First-principles data

## Lu₄P₂S₃ in P-6m2, No. 187, germanium-for-phosphorus substitution (Ge(P)) (site 2 of 2), substitution level 1/6
GGA-PBE results
substitutional energy: 1.18 eV

## zirconium, (10-10) thin film, ~11 Å thick, outermost Zr replaced by Nb
DFT-LDA results
N(E) within ~0.2 eV of EF: 1.615 states/eV per atom

## SnO in Pmn21
PBE+D3(BJ) results
unit-cell parameter a: 3.330 Å
b-axis length: 5.682 Å
length of lattice vector c: 3.944 Å
theoretical density: 5.995 g/cc
average nearest-neighbor distance: 2.142 Å
average layer-to-layer distance: 5.683 Å
experiment: SnO (cubic or tetragonal): density = 6.446 g/cm³

## V in Im-3m, neutral V vacancy, 32-atom cell
GGA-PBE results
N(E) within ~0.4 eV of EF: 1.474 states/eV per atom

## CaMnF4 in I4/mcm, In substituting for Ca, 1 in 4
revPBE results
remark: doubtful: the moment doesn't fit the electron count, so bands are partly filled on this k-mesh
total spin magnetic moment of the cell: 20.41 Bohr magnetons
largest local spin magnetic moment μ_spin: 4.666 Bohr magnetons

## B₆NSb₅ in P31m, No. 157, cadmium-for-boron substitution (Cd(B)) (site 3 of 3), substitution level 1/18
PBE+D4 results
remark: doubtful
total spin magnetic moment of the cell: 0.000 Bohr magnetons
largest local spin magnetic moment μ_spin: 0.000 Bohr magnetons

## HfSiC2 in R3m, (11-20) surface, 5.0 Å film
GGA-PBE results
vacuum work function: 3.53 eV

## Li₃Te₃Tl in Pm-3m, No. 221, lead-for-thallium substitution (Pb(Tl)), substitution level 1/8
GGA-PBE results
remark: doubtful
substitutional energy: -0.30 eV